When Al1 Ba2 Bi1 O6 [Fm-3m] is calculated with r²SCAN, the crystal density is 7.503 g/cm³, the average distance from each atom to its closest neighbor is 2.153 angstrom, the a-axis lattice constant is 8.128 angstrom and the ⟨d⟩ from the Al site to its 6 NNs is 1.953 angstrom.